[r2SCAN+rVV10] a-SiO2 with a surface OH coverage of 4.1 per nm², reaction O-H* + WF6 → O-WF5* + HF at a full inhibitor layer of acetic acid (bound by AcOH + OH* → C2H3O2* + H2O; 3.4 per nm²), less one molecule per cell,, 1.45 nm² cell (remark: one patch of a glass that a learned potential made; the slab has a lower form): atoms-in-molecules (AIM) charge of the reacting O atom at the transition state = -1.41 e, atoms-in-molecules (AIM) charge of the reacting H atom at the transition state = 0.71 e, atoms-in-molecules (AIM) charge of the reacting W atom at the transition state = 3.45 e, atoms-in-molecules (AIM) charge of the reacting F atom at the transition state = -0.69 e